## Si, nearest-neighbor As_Si–C_Si pair, spin magnetic moments of 0 and 1 μB in charge states +1 and 0, respectively
HISS results
remark: the pair isn't bound at some charges
mass-weighted displacement ΔQ between the charge states (+1/0): 3.84 amu^½ Å
largest displacement of an atom between the charge states (+1/0): 0.56 Å

## monoclinic HfO2 (P21/c), Re on Hf's site, net spin 1 μB at charge -2 and 0 μB at charge -3, in a metastable form at charge -2
r²SCAN results
remark: one charge is never the lowest (negative U)
mass-weighted displacement ΔQ between the charge states (-2/-3): 2.14 amu^½ Å
largest displacement of an atom between the charge states (-2/-3): 0.11 Å

## beta-Si3N4 (P63/m), S on N's site, on the N site with 3 Si neighbours at a mean 1.73 Å, net spin 0 μB at charge +1 and 1 μB at charge 0
DD-r2SCAN results
remark: one charge is never the lowest (negative U)
mass-weighted displacement ΔQ between the charge states (+1/0): 4.71 amu^½ Å
largest displacement of an atom between the charge states (+1/0): 0.82 Å